Calculated properties

Compound & Symmetry & Case & Functional & Result \\
\hline
CaCoNiP2 & I-4m2 & (100) surface, 7.7 Å film & PW91 & density of states within about 0.2 eV of the Fermi level 0.586 states/eV per atom; largest spin moment on one atom 0.000 μB \\
CuNiTe2 & P-3m1 & (10-10) surface, 14.3 Å film & PBE & density of states within about 0.2 eV of the Fermi level 0.635 states/eV per atom \\
TaNbTc2 & - & (110) film, about 9 Å thick & PBEsol & density of states within about 0.2 eV of the Fermi level 0.827 states/eV per atom \\
LuNbSe6 & Pm & - & WC & density of states within about 0.2 eV of the Fermi level 0.251 states/eV per atom \\